Simulation summary

Calculations on Ta₃Cr/alumina with r²SCAN (remark: a learned potential made the glass) yield a work function of the parted electrode of 3.836 eV and a unrelaxed work of separation of 2.713 J/m².
Calculations on tetragonal silver indium selenide (101) with a zinc-blende aluminum antimonide (110) overlayer with r2SCAN+rVV10 with HSE06 band edges yield a valence offset (film less substrate) of 0.44 eV and a conduction offset (film less substrate) of 1.11 eV.
With r2SCAN with HSE06 band edges, we obtain for Sc3Si5 on InGaAs2(001) (remark: this method failed a lab check: a barrier's change between two contacts on one III–V crystal; this method failed a lab check: a barrier's change between two nitrides or other such compounds on Si or Ge) an electron barrier of -0.23 eV and a hole barrier of 0.75 eV.
Calculations on a palladium(001)/polar orthorhombic hafnia-structured zirconia(110) stack with r2SCAN+rVV10 yield a spacing of 2.07 Å.
With a dielectric-dependent hybrid + spin-orbit coupling, we obtain for the Ba₀.₅Ca₀.₅ZrO₃–SrZr₀.₇₅Hf₀.₂₅O₃ heterointerface, (001) orientation, at the in-plane lattice constant of PrScO₃ (remark: this method failed a lab check: barrier for electrons) an electron barrier from the first layer into the second of 0.476 eV.
Calculations on the lanthanum scandate–silver tantalate heterointerface, (001) orientation, at the in-plane lattice constant of KNbO₃ with a dielectric-dependent hybrid + spin-orbit coupling yield a hole barrier from the first layer into the second of -0.647 eV, a theoretical first layer's gap of 6.197 eV and a theoretical second layer's gap of 3.225 eV.
With r²SCAN, we obtain for Ni₃Ge in contact with diamond(001) an interface energy of 3.26 J/m².
Calculations on the hexagonal chromium aluminum carbide (0001)/perovskite yttrium scandate (110) interface with r2SCAN+rVV10 (remark: this method failed a lab check: work of separation) yield a work of separation of 1.84 J/m².
Calculations on the rhombohedral KLaO₂(0001)/rhombohedral silver indium oxide (11-20) interface with r2SCAN+rVV10 yield a work of separation of 0.35 J/m², a shortest distance across of 2.66 Å and an interface dipole of -2.46 eV.
With HSE06, we obtain for tetragonal magnesium silicon arsenide (001) with a tetragonal AlInAs₂(001) [zincblende (100)] overlayer, lattice match 2 (remark: not checked against measurements) a valence offset (film less substrate) of 0.12 eV and a conduction offset (film less substrate) of -0.22 eV.
With r2SCAN+rVV10, we obtain for the hexagonal strontium(0001)/tetragonal Cu₂HgGeS₄(110) interface a shortest distance across of 2.80 Å and an interface dipole of -2.88 eV.
With r²SCAN, we obtain for Pd2Si on AlGaSb2(001) an interface energy of 0.51 J/m².
With r2SCAN+rVV10 with HSE06 band edges, we obtain for hexagonal Al₅C₃N(0001) with a cubic lead sulfide (100) overlayer a valence offset (film less substrate) of 0.22 eV.
With r2SCAN+rVV10, we obtain for the monoclinic tantalum ditelluride (20-1)/α-Ti₃SiC₂(0001) interface a work of separation of 2.19 J/m², a shortest distance across of 2.67 Å and a contact potential of 0.14 eV.
With r²SCAN, we obtain for O in place of As or P at the interface of In0.5Al0.5As on InP(001) (1.43×10¹⁴ per cm²) a segregation energy (from the interior of InP) of -0.31 eV, a segregation energy (from the interior of In0.5Al0.5As) of 0.46 eV and a partition energy (inside In0.5Al0.5As less inside InP) of -0.76 eV.
With r2SCAN+rVV10, we obtain for the tetragonal tantalum dioxide (100)/rhombohedral PdCoO₂(0001) interface a work of separation of 3.09 J/m², a shortest distance across of 2.05 Å and a contact potential of -0.10 eV.
Calculations on Se solute in Ru at 550 K with r²SCAN yield a free energy of segregation to grain boundaries of -1.367 eV, a segregation energy at the deepest site of -1.563 eV and a volume added per dissolved atom of 2.529 Å³.
Calculations on the In₀.₂₅Ga₀.₇₅As₀.₆₂₅P₀.₃₇₅–In₀.₃₁₂₅Ga₀.₆₈₇₅As heterointerface, (001) orientation, at the in-plane lattice constant of In₀.₆₈₇₅Ga₀.₃₁₂₅P with HSE06 + spin-orbit coupling yield an electron barrier from the first layer into the second of -0.250 eV, a hole barrier from the first layer into the second of -0.146 eV, a theoretical first layer's gap of 1.218 eV and a theoretical second layer's gap of 0.822 eV.
With r²SCAN, we obtain for chromium/zirconia (remark: a learned potential made the glass; this method failed a lab check: effective work function on HfO₂) an effective work function of 4.080 eV.
With a dielectric-dependent hybrid + spin-orbit coupling, we obtain for the β-Ga₂O₃–β-Al₀.₂₅In₀.₂₅Ga₁.₅O₃ heterointerface, (010) orientation, at the in-plane lattice constant of β-Ga₂O₃ (remark: this method failed a lab check: barrier for holes) a hole barrier from the first layer into the second of -0.028 eV.
Calculations on Ru(0001) on LaAlO3(10−10) (rhombohedral perovskite structure) with r2SCAN+rVV10 with HSE06 band edges yield an electron barrier of 2.30 eV.
Calculations on a cubic lanthanum monosulfide (100)/orthorhombic barium titanate (100) Schottky contact with r2SCAN+rVV10 with HSE06 band edges (remark: this method failed a lab check: a barrier's change between two metals on one substrate) yield an electron barrier of 0.18 eV and a hole barrier of 3.34 eV.
With r2SCAN+rVV10, we obtain for the pyrite-type ruthenium ditelluride (100)/cubic strontium telluride (100) interface a work of separation of 0.62 J/m², a shortest distance across of 3.19 Å and an interface dipole of 1.12 eV.
With r²SCAN, we obtain for La on Ga2AsSb(110) an interface energy of -3.14 J/m².